Simulation summary

DFT (r2SCAN) predicts that In substituting for Sn (next to 5 S and 1 Te) in Sn4S6SeTe [Cm] (1 in 8) has a substitution energy of 0.13 eV.
DFT-PBEsol gives intermetallic PtPd6Ag [P4/mmm] a density of states within about 0.4 eV of the Fermi level of 1.481 states/eV per atom.
DFT-PBEsol predicts that a (001)-oriented surface of HfIn2Cl2Br4 [C2/m] (11.9 Å thick film) has an electron affinity of 3.74 eV.
DFT (r2SCAN) predicts that a (010)-oriented surface of rhodium zinc boride (Rh6Zn5B) [Immm] (8.9 Å thick film) has a work function of 4.32 eV.
DFT-PBEsol predicts that a (110) film of Sr2Ni3 (about 9 Å thick) has a calculated band gap of 0.00 eV.
LDA+SOC predicts that tin-site gallium in iron manganese tin nitride (Fe2MnSnN) [P4/mmm] (12.5% Ga substitution) has a net spin moment of the cell of 6.701 μB, a largest spin moment on one atom of 0.768 μB and a largest orbital moment on one atom, in size of 0.031 μB.
DFT-PBEsol predicts that a (110)-oriented surface of intermetallic TiTaW2 [F-43m] (6.7 Å thick film) has a work function of 4.81 eV.
In experiments on Ga2S3 (Cc), the band gap is 2.8 eV. r2SCAN0 gives hexagonal Ga2S3 [P61] a calculated widest gap near the Fermi level of 3.953 eV and a calculated gap between filled and empty levels of 3.953 eV.